Formula  System  Method  Remark  Result
underdense amorphous InGaZnO4 of density 5.53 g/cm³  O atom (bonded to 2 In, 1 Ga and 1 Zn at 1.91 to 2.42 Å), melt-quench model no. 7, without defects  LAK on r²SCAN geometries  such values missed their lab check; a learned potential made the glass; the sign means little, as η is near 1  ¹⁷O C_Q -2.63 MHz
Zr(NMe2)4 adsorbed on bare Cu(111)  adsorbed without dissociation, 0.67/nm²  vdW-DF2  the same calculation in r2SCAN+rVV10 missed its lab check  adsorption energy E_ads (negative = exothermic) -0.91 eV
Zn(C2H5)2F* → Zn(C2H5)F* + C2H5* on W(110)  -  r²SCAN+rVV10//rev-vdW-DF2  this method puts whole depositions too far uphill; an adsorbate has partly split  energy change of the surface reaction, each species adsorbed on its own -0.91 eV
gaseous GeF4(OMe2)  name: (dimethyl ether)tetrafluorogermanium  r²SCAN-D4//ωB97X-D3(BJ)  not checked against measurements  vertical IP 11.27 eV; IE_ad (cation made up of loosely associated fragments) 9.78 eV; adiabatic electron affinity (anion is a weakly bound complex of fragments) 1.34 eV; VDE (fragmented anion, loosely held together) 3.79 eV